LuAlLa₂O₆ in Pm, uniaxial strain ε = +2% along [001]
functional: PET-OMat-S (machine-learned potential)
volume per atom: 16.9 Å³/atom

Ga₄BP₅ in R3m, at 3 GPa
functional: DFT-PBEsol
volume per atom: 17.8 Å³/atom

ZrTaMo6 in Amm2
functional: r2SCAN+SOC
volume per atom: 16.5 Å³/atom

CSe₂ in Pbcn
functional: rev-vdW-DF2
volume per atom: 29.1 Å³/atom

Al₂GaB₂Sb₅ in R3m, R3m configuration, 30% heteroatomic pairs
functional: DFT-PBEsol
volume per atom: 24.4 Å³/atom

ordered Na₀.₂₅Li₀.₇₅O in P1, P1 ordering
functional: SevenNet-0+D3(BJ) (machine-learned potential)
remark: doubtful: the cells may differ in a second way, such as a distortion that only some of them made, so their differences needn't come from the stated change
volume per atom: 9.9 Å³/atom

ordered Mg₀.₅Cd₀.₅Te in Amm2, uniaxial strain ε = +1% along [010]
functional: DFT-HSE06
volume per atom: 35.4 Å³/atom

ZnBeSe₂ in Pmc2₁
functional: DFT-r2SCAN
volume per atom: 19.9 Å³/atom

PtPdV₆ in Pm3̄
functional: MACE-MPA-0 (machine-learned potential)
volume per atom: 13.8 Å³/atom

Zn₂AuCa₂Sb₃ in P6₃/mmc, at 0.5 GPa
functional: DFT-PBEsol
volume per atom: 24.8 Å³/atom

BiInPd₄Mn₂ in R3̄m
functional: DFT-r2SCAN
volume per atom: 17.1 Å³/atom

Ni₂CaSb₂O₄Se₂ in I4/mmm, uniaxial strain ε = -2.4% along [110]
functional: rev-vdW-DF2
volume per atom: 16.2 Å³/atom

Li₃Ge in Fm3̄m
functional: DFT-PBEsol
volume per atom: 14.6 Å³/atom

Ga₂RuZr₆ in P6̄2m
functional: DFT-HSE06
volume per atom: 20.2 Å³/atom

NbGeO₄ in Cmmm, +1% biaxial strain parallel to (001)
functional: DFT-PBEsol
volume per atom: 10.7 Å³/atom

Na2CaGe in Fm-3m
functional: DFT-r2SCAN
volume per atom: 23.7 Å³/atom